Computed values

[PBEsol] C1 Mo2 N3 Nb2 (space group I4/mmm, tetragonal), at 10 GPa: average DOS within approximately ±0.2 eV of the Fermi level = 0.532 states/eV per atom